First-principles data

r²SCAN predicts that Tl2SrSnO6 (R3, #146) has a mean atomic volume of 14.6 A^3/atom.

r2SCAN+rVV10 predicts that Fr3BeCl5 (I4/mcm, #140) has a hull distance of 5 meV per atom, a ρ of 4.73 g/cm^3 and a ΔEf with SOC of -2.165 eV/atom.

r²SCAN predicts that PdPtAu (C2/m) has a ratio of absorption cross-section to particle volume for a small sphere suspended in water at wavelengths of 400 to 700 nm of 17 μm²/μm³ and a ratio of absorption cross-section to particle volume for a small sphere suspended in water at wavelengths of 700 to 1350 nm of 2.8 μm²/μm³.

r²SCAN gives NiCu5Al2 (P4/mmm, #123) an orbital-resolved DOS at EF for Ni 3d (eV⁻¹ per Ni atom) of 0.54, an orbital-resolved DOS at EF for Cu 3d (eV⁻¹ per Cu atom) of 0.10 and an orbital-resolved DOS at EF for Al 3p (eV⁻¹ per Al atom) of 0.39.